First-principles data

## trigonal Sr₂Bi₂Te₅ (No. 164)
AMSET without the carriers' screening of phonons (r2SCAN's bands fitted to HSE06's, with spin-orbit coupling) results
ratio of POP to total scattering rate for electrons in the pristine crystal at T = 600 K: 98 %
best-to-worst-axis S²σ ratio at 600 K from AMSET, at the electron concentration that maximizes the best-axis S²σ: 77.1
peak n-type thermoelectric power factor S²σ at 600 K along the most favorable axis, from AMSET: 2.8 μW/(cm K²)
n-type electrical conductivity from AMSET at a carrier density of 10¹⁹ cm⁻³ and T = 600 K: 89 S/cm
AMSET carrier mobility at an n-type doping level of 10¹⁹ cm⁻³ and T = 600 K: 52 cm²/Vs

## brownmillerite Sr₂In₂O₅ (No. 46)
AMSET without the carriers' screening of phonons (r2SCAN's bands fitted to HSE06's, with spin-orbit coupling) results
ratio of POP to total scattering rate for electrons in the pristine crystal at T = 600 K: 98 %
best-to-worst-axis S²σ ratio at 600 K from AMSET, at the electron concentration that maximizes the best-axis S²σ: 1.1
peak n-type thermoelectric power factor S²σ at 600 K along the most favorable axis, from AMSET: 1.7 μW/(cm K²)
n-type electrical conductivity from AMSET at a carrier density of 10¹⁹ cm⁻³ and T = 600 K: 25 S/cm
AMSET carrier mobility at an n-type doping level of 10¹⁹ cm⁻³ and T = 600 K: 15 cm²/Vs

## orthorhombic K₂CuTaSe₄ (No. 70)
AMSET without the carriers' screening of phonons (r2SCAN's bands fitted to HSE06's, with spin-orbit coupling) results
ratio of POP to total scattering rate for electrons in the pristine crystal at T = 600 K: 99 %
best-to-worst-axis S²σ ratio at 600 K from AMSET, at the electron concentration that maximizes the best-axis S²σ: 3.6
peak n-type thermoelectric power factor S²σ at 600 K along the most favorable axis, from AMSET: 2.9 μW/(cm K²)
n-type electrical conductivity from AMSET at a carrier density of 10¹⁹ cm⁻³ and T = 600 K: 1 S/cm
AMSET carrier mobility at an n-type doping level of 10¹⁹ cm⁻³ and T = 600 K: 1 cm²/Vs

## defect chalcopyrite ZnIn₂Se₄
AMSET without the carriers' screening of phonons (r2SCAN's bands fitted to HSE06's, with spin-orbit coupling) results
ratio of POP to total scattering rate for electrons in the pristine crystal at T = 600 K: 97 %
best-to-worst-axis S²σ ratio at 600 K from AMSET, at the electron concentration that maximizes the best-axis S²σ: 1.3
peak n-type thermoelectric power factor S²σ at 600 K along the most favorable axis, from AMSET: 4.5 μW/(cm K²)
n-type electrical conductivity from AMSET at a carrier density of 10¹⁹ cm⁻³ and T = 600 K: 141 S/cm
AMSET carrier mobility at an n-type doping level of 10¹⁹ cm⁻³ and T = 600 K: 88 cm²/Vs

## orthorhombic MgSiN₂ (No. 33)
AMSET without the carriers' screening of phonons (r2SCAN's bands fitted to HSE06's, with spin-orbit coupling) results
ratio of POP to total scattering rate for electrons in the pristine crystal at T = 600 K: 86 %
best-to-worst-axis S²σ ratio at 600 K from AMSET, at the electron concentration that maximizes the best-axis S²σ: 1.1
peak n-type thermoelectric power factor S²σ at 600 K along the most favorable axis, from AMSET: 2.8 μW/(cm K²)
n-type electrical conductivity from AMSET at a carrier density of 10¹⁹ cm⁻³ and T = 600 K: 54 S/cm
AMSET carrier mobility at an n-type doping level of 10¹⁹ cm⁻³ and T = 600 K: 34 cm²/Vs

## monoclinic PbCu₂O₂ (No. 15)
AMSET without the carriers' screening of phonons (r2SCAN's bands fitted to HSE06's, with spin-orbit coupling) results
ratio of POP to total scattering rate for electrons in the pristine crystal at T = 600 K: 99 %
best-to-worst-axis S²σ ratio at 600 K from AMSET, at the electron concentration that maximizes the best-axis S²σ: 2.2
peak n-type thermoelectric power factor S²σ at 600 K along the most favorable axis, from AMSET: 5.3 μW/(cm K²)
n-type electrical conductivity from AMSET at a carrier density of 10¹⁹ cm⁻³ and T = 600 K: 29 S/cm
AMSET carrier mobility at an n-type doping level of 10¹⁹ cm⁻³ and T = 600 K: 18 cm²/Vs

## tetragonal MgSb₂ (No. 98)
AMSET without the carriers' screening of phonons (r2SCAN's bands fitted to HSE06's, with spin-orbit coupling) results
ratio of POP to total scattering rate for electrons in the pristine crystal at T = 600 K: 83 %
best-to-worst-axis S²σ ratio at 600 K from AMSET, at the electron concentration that maximizes the best-axis S²σ: 2.0
peak n-type thermoelectric power factor S²σ at 600 K along the most favorable axis, from AMSET: 56.9 μW/(cm K²)
n-type electrical conductivity from AMSET at a carrier density of 10¹⁹ cm⁻³ and T = 600 K: 146 S/cm
AMSET carrier mobility at an n-type doping level of 10¹⁹ cm⁻³ and T = 600 K: 91 cm²/Vs

## Mg2CdTe3 (Cc)
AMSET without the carriers' screening of phonons (r2SCAN's bands fitted to HSE06's, with spin-orbit coupling) results
ratio of POP to total scattering rate for electrons in the pristine crystal at T = 600 K: 96 %
best-to-worst-axis S²σ ratio at 600 K from AMSET, at the electron concentration that maximizes the best-axis S²σ: 1.0
peak n-type thermoelectric power factor S²σ at 600 K along the most favorable axis, from AMSET: 3.8 μW/(cm K²)
n-type electrical conductivity from AMSET at a carrier density of 10¹⁹ cm⁻³ and T = 600 K: 115 S/cm
AMSET carrier mobility at an n-type doping level of 10¹⁹ cm⁻³ and T = 600 K: 72 cm²/Vs

## Cd4ZnSe5 (R3m)
AMSET without the carriers' screening of phonons (r2SCAN's bands fitted to HSE06's, with spin-orbit coupling) results
ratio of POP to total scattering rate for electrons in the pristine crystal at T = 600 K: 97 %
best-to-worst-axis S²σ ratio at 600 K from AMSET, at the electron concentration that maximizes the best-axis S²σ: 1.0
peak n-type thermoelectric power factor S²σ at 600 K along the most favorable axis, from AMSET: 4.0 μW/(cm K²)
n-type electrical conductivity from AMSET at a carrier density of 10¹⁹ cm⁻³ and T = 600 K: 194 S/cm
AMSET carrier mobility at an n-type doping level of 10¹⁹ cm⁻³ and T = 600 K: 121 cm²/Vs

## Ag2MgGeSe4 (I-4)
AMSET without the carriers' screening of phonons (r2SCAN's bands fitted to HSE06's, with spin-orbit coupling) results
ratio of POP to total scattering rate for electrons in the pristine crystal at T = 600 K: 94 %
best-to-worst-axis S²σ ratio at 600 K from AMSET, at the electron concentration that maximizes the best-axis S²σ: 1.0
peak n-type thermoelectric power factor S²σ at 600 K along the most favorable axis, from AMSET: 4.7 μW/(cm K²)
n-type electrical conductivity from AMSET at a carrier density of 10¹⁹ cm⁻³ and T = 600 K: 154 S/cm
AMSET carrier mobility at an n-type doping level of 10¹⁹ cm⁻³ and T = 600 K: 96 cm²/Vs

## tetragonal BeGeP₂ (No. 122)
AMSET without the carriers' screening of phonons (r2SCAN's bands fitted to HSE06's, with spin-orbit coupling) results
ratio of POP to total scattering rate for electrons in the pristine crystal at T = 600 K: 94 %
best-to-worst-axis S²σ ratio at 600 K from AMSET, at the electron concentration that maximizes the best-axis S²σ: 1.3
peak n-type thermoelectric power factor S²σ at 600 K along the most favorable axis, from AMSET: 42.8 μW/(cm K²)
n-type electrical conductivity from AMSET at a carrier density of 10¹⁹ cm⁻³ and T = 600 K: 132 S/cm
AMSET carrier mobility at an n-type doping level of 10¹⁹ cm⁻³ and T = 600 K: 82 cm²/Vs

## Cu2SiS3 (Cmc21)
AMSET without the carriers' screening of phonons (r2SCAN's bands fitted to HSE06's, with spin-orbit coupling) results
ratio of POP to total scattering rate for electrons in the pristine crystal at T = 600 K: 84 %
best-to-worst-axis S²σ ratio at 600 K from AMSET, at the electron concentration that maximizes the best-axis S²σ: 2.2
peak n-type thermoelectric power factor S²σ at 600 K along the most favorable axis, from AMSET: 27.6 μW/(cm K²)
n-type electrical conductivity from AMSET at a carrier density of 10¹⁹ cm⁻³ and T = 600 K: 47 S/cm
AMSET carrier mobility at an n-type doping level of 10¹⁹ cm⁻³ and T = 600 K: 30 cm²/Vs

## rhombohedral ordered Mg₀.₈Zn₀.₂Se (No. 160)
AMSET without the carriers' screening of phonons (r2SCAN's bands fitted to HSE06's, with spin-orbit coupling) results
ratio of POP to total scattering rate for electrons in the pristine crystal at T = 600 K: 95 %
best-to-worst-axis S²σ ratio at 600 K from AMSET, at the electron concentration that maximizes the best-axis S²σ: 3.9
peak n-type thermoelectric power factor S²σ at 600 K along the most favorable axis, from AMSET: 3.3 μW/(cm K²)
n-type electrical conductivity from AMSET at a carrier density of 10¹⁹ cm⁻³ and T = 600 K: 71 S/cm
AMSET carrier mobility at an n-type doping level of 10¹⁹ cm⁻³ and T = 600 K: 45 cm²/Vs

## rhombohedral ZnAlSbTe (No. 160), temperature: 600, carriers: electrons, doping: 19
r²SCAN results
ratio of POP to total scattering rate for electrons in the pristine crystal at T = 600 K: 90 %
intrinsic electron–polar-phonon scattering rate at 600 K: 33.1 per ps
electron DP constant: 4.1 eV
ε∞ used in AMSET: 9.0

## monoclinic Sr₃Al₂As₄ (No. 15)
AMSET without the carriers' screening of phonons (r2SCAN's bands fitted to HSE06's, with spin-orbit coupling) results
ratio of POP to total scattering rate for electrons in the pristine crystal at T = 600 K: 98 %
best-to-worst-axis S²σ ratio at 600 K from AMSET, at the electron concentration that maximizes the best-axis S²σ: 1.4
peak n-type thermoelectric power factor S²σ at 600 K along the most favorable axis, from AMSET: 10.3 μW/(cm K²)
n-type electrical conductivity from AMSET at a carrier density of 10¹⁹ cm⁻³ and T = 600 K: 14 S/cm
AMSET carrier mobility at an n-type doping level of 10¹⁹ cm⁻³ and T = 600 K: 9 cm²/Vs

## tetragonal MgHfN₂ (No. 141)
AMSET without the carriers' screening of phonons (r2SCAN's bands fitted to HSE06's, with spin-orbit coupling) results
ratio of POP to total scattering rate for electrons in the pristine crystal at T = 600 K: 98 %
best-to-worst-axis S²σ ratio at 600 K from AMSET, at the electron concentration that maximizes the best-axis S²σ: 5.3
peak n-type thermoelectric power factor S²σ at 600 K along the most favorable axis, from AMSET: 5.9 μW/(cm K²)
n-type electrical conductivity from AMSET at a carrier density of 10¹⁹ cm⁻³ and T = 600 K: 82 S/cm
AMSET carrier mobility at an n-type doping level of 10¹⁹ cm⁻³ and T = 600 K: 51 cm²/Vs

## MgHgCd2S4 (I-42m)
AMSET without the carriers' screening of phonons (r2SCAN's bands fitted to HSE06's, with spin-orbit coupling) results
ratio of POP to total scattering rate for electrons in the pristine crystal at T = 600 K: 96 %
best-to-worst-axis S²σ ratio at 600 K from AMSET, at the electron concentration that maximizes the best-axis S²σ: 1.1
peak n-type thermoelectric power factor S²σ at 600 K along the most favorable axis, from AMSET: 2.8 μW/(cm K²)
n-type electrical conductivity from AMSET at a carrier density of 10¹⁹ cm⁻³ and T = 600 K: 69 S/cm
AMSET carrier mobility at an n-type doping level of 10¹⁹ cm⁻³ and T = 600 K: 43 cm²/Vs

## CsInI2 (P21/c)
AMSET without the carriers' screening of phonons (r2SCAN's bands fitted to HSE06's, with spin-orbit coupling) results
ratio of POP to total scattering rate for electrons in the pristine crystal at T = 600 K: 98 %
best-to-worst-axis S²σ ratio at 600 K from AMSET, at the electron concentration that maximizes the best-axis S²σ: 22.1
peak n-type thermoelectric power factor S²σ at 600 K along the most favorable axis, from AMSET: 2.5 μW/(cm K²)
n-type electrical conductivity from AMSET at a carrier density of 10¹⁹ cm⁻³ and T = 600 K: 4 S/cm
AMSET carrier mobility at an n-type doping level of 10¹⁹ cm⁻³ and T = 600 K: 2 cm²/Vs